Calculated properties

SnGe2SSeTe [Cm]; GGA-PBEsol; calculated energy band gap: 0.18 eV
ZrNiF6 [Fm-3m, #225]; r²SCAN (remark: without LO-TO splitting); maximum zone-center phonon frequency (no LO-TO splitting): 669 1/cm
InCuSiTe4 [I-4, #82]; LDA; mean atomic volume: 29.1 Å³/atom
Pb2Si2CGe3 [Cm, #8]; PET-OMAD-S (machine-learned potential); B0: 62 GPa